gas-phase reaction SiH3(NiPr2) → SiH3 + NiPr2 by r²SCAN-D4//PBE0-D3(BJ) (remark: not checked against measurements) → enthalpy of bond dissociation at 298 K 330.0 kJ mol⁻¹
isolated neutral C–K diatomic system, lowest electronic state found, classical scattering by the repulsive part of the potential, by centre-of-mass energy by scalar-relativistic MP2 (remark: not checked against measurements) → cross section for momentum transfer at an energy of 100 eV 2.06 Å², cross section for momentum transfer at an energy of 300 eV 1.13 Å², cross section for momentum transfer at an energy of 1000 eV 0.452 Å², cross section for momentum transfer at an energy of 3000 eV 0.174 Å²
Ru(0001) with a quarter monolayer of atomic oxygen adsorbed at hcp hollows in a (2×2) arrangement, intact adsorbed SiMe3F, coverage 0.99 per nm² by r²SCAN on r²SCAN+rVV10 geometries → work function after adsorption 4.22 eV
isolated neutral Ag–Ba diatomic system, lowest electronic state found, relative to the separate atoms by scalar-relativistic MP2 (remark: not checked against measurements) → V(r = 1 Å) 286.1 eV, V(r = 1.1 Å) 180.3 eV, V(r = 1.2 Å) 115.3 eV, V(r = 1.3 Å) 74.85 eV, V(r = 1.4 Å) 49.12 eV, V(r = 1.5 Å) 32.42 eV
WS2 (5 ML, layer sequence AbA BaB AbA BaB AbA), sites lettered from the bottom, anions in capitals by rev-vdW-DF2 (remark: not checked against measurements) → lattice const. (fixed to the 1L value) 3.170 Å, binding energy per interface between layers 22.87 meV/Å^2, potential step (top vacuum minus bottom vacuum) 0.0 mV, out-of-plane dipole moment per unit area P_2D (positive upward) 0.000 pC/m
C substitutional at the S site of freestanding single-layer GaS by dielectric-dependent range-separated hybrid r²SCAN → q_max (stable charge states) 1 e, stable charge state, min. -1 e
an adlayer of NO on Si-terminated tetragonal WSi2(112), 1.24 nm² cell by optB88-vdW//rev-vdW-DF2 (remark: not checked against measurements; the surface itself rearranges; at best metastable in rev-vdW-DF2) → average chemisorption or physisorption energy per adsorbate at 6.4 per nm², negative if bound -2.72 eV, average chemisorption or physisorption energy per adsorbate at 7.2 per nm², negative if bound -2.64 eV, average chemisorption or physisorption energy per adsorbate at 9.6 per nm², negative if bound -2.24 eV
a-Si3N4 with an areal density of 4.3 per nm² for NH2 and 4.3 per nm² for NH, bis(cyclopentadienyl)ruthenium adsorbed, 1.16 nm² cell by transition-state theory on r²SCAN+rVV10 (remark: not checked against measurements; one patch of a glass that a learned potential made; the slab has a lower form) → Arrhenius desorption activation energy of the intact molecule at 250 °C 0.70 eV, log₁₀ of the Arrhenius prefactor for desorption of the intact molecule, in s⁻¹, at 250 °C 16.5, log10(k_des/s⁻¹) for molecular desorption at 150 °C 8.2, log10(k_des/s⁻¹) for molecular desorption at 250 °C 9.8, log10(k_des/s⁻¹) for molecular desorption at 350 °C 10.9, log10(k_des/s⁻¹) for molecular desorption at 450 °C 11.6
a-InGaZnO4, O atom (of a hydroxyl; neighbours Ga at 1.88 Å (which has 4 O), Zn at 2.10 Å (5 O), Zn at 2.23 Å (5 O); H at 0.973 Å; 0.97 Å from the defect) at interstitial H (charge +1; as a hydroxyl; nearest metals Ga at 2.4 Å, Zn at 2.5 Å, Zn at 2.7 Å, Zn at 2.8 Å and Ga at 2.9 Å), 1 eV broadening, energy scale calibrated to ZnO's measured peak by LAK with a full core hole on r²SCAN geometries (remark: not checked against measurements; a learned potential made the glass; includes a lasting rearrangement of the glass) → O K-edge absorption intensity at the top of peak 1 of 2 (as a cross section) 1.87 Mb, O K-edge absorption cross section at the 2nd of 2 peaks 0.63 Mb
B–Cl bond cleavage in adsorbed BCl on Mo(110), leaving B* and Cl* by optB88-vdW//rev-vdW-DF2 (remark: not checked against measurements) → reaction energy at infinite separation of the adsorbed species -0.68 eV
first-order saddle point for formation of VOCl2 and HCl from VOCl3 and atomic H via gas-phase abstraction, doublet path by ωB97X-D3(BJ) → r(V–Cl) for the bond being broken 2.14 Å, V–Cl Mayer BO (bond being broken) 1.04, incipient H–Cl bond distance 2.00 Å, H–Cl Mayer bond order (forming bond) 0.15
SiH4 adsorbed on OH-terminated 4H-SiC(0001), with one OH on each top Si atom, coverage 1.02 per nm², intact by RPA+rSE@PBEsol//r²SCAN+rVV10 (remark: not checked against measurements; an idealized termination) → adsorption energy, defined as E(adsorbate/surface) − E(surface) − E(free adsorbate) -0.18 eV
a-In–Ga–Zn–O with cation ratio In:Ga:Zn = 2:1:1, Zn atom (with a share of the trapped electrons; neighbours O at 1.94 and 2.07 Å; H at 1.77 Å; nearest metal In at 2.56 Å; 1.47 Å from the defect) at an O vacancy holding one H (charge -1; as H on metal; the missing O was bonded to 2 In and 2 Zn; nearest metals Zn at 1.5 Å, Zn at 2.1 Å, In at 2.5 Å, In at 2.5 Å and In at 2.9 Å) by LAK on r²SCAN geometries (remark: such values missed their lab check; a learned potential made the glass; it may ionize in a larger cell; metals trap two of the electrons, and in HSE06 such forms are almost never as stable as charge +1; includes a lasting rearrangement of the glass) → C_Q(⁶⁷Zn) -22.1 MHz, electric-field-gradient (EFG) asymmetry η 0.31
Si(100)-p(2×2) (clean, buckled dimers), surface Si atom (bonded to 4 Si, and to Hf of the adsorbate; 1.5 Å below the adsorbate-free surface's top heavy atom) beside the adsorbed product of the step HfCp(NMe2)3 → Hf(C5H5)(NMe2)2* + NMe2*, coverage 0.85 per nm² by PBEsol ΔSCF on r²SCAN+rVV10 geometries (remark: its lab check passed, but had no case like this; the product may have lower forms) → Si 2p3/2 core ionization energy (relative to the vacuum level of the surface with no adsorbate, calibrated using one experimental peak) 104.51 eV, Si 2p3/2 core-level shift with respect to the substrate line 0.17 eV
wurtzite GaN [P63mc], Li on Ga's site next to Si on Ga's site, charge -1, Cs symmetry, local vibrational mode: the highest of 5 found about its light atoms, mainly a stretch of N-Si by RPBE at r²SCAN's lattice (remark: further local modes may be missing) → ω_harm 863 1/cm
non-crystalline SiO2 with 4.1 surface OH groups per square nanometer, reaction O-H* + Ru(PhEt)(Et-chd) → O-Ru(PhEt)(Et-chd·H)* (Ru(PhEt)(Et-chd) = (1-ethyl-1,4-cyclohexadiene)(ethylbenzene)ruthenium) at a full inhibitor layer of (dimethylamino)trimethylsilane (bound by SiMe3(NMe2) + H* → SiC3H9* + C2H7N; 2.8 per nm²), less one molecule per cell,, 1.45 nm² cell by optB88-vdW//r²SCAN+rVV10 (remark: not checked against measurements; one patch of a glass that a learned potential made; the slab has a lower form) → E(adsorbed products) − E(separated reactants) -0.47 eV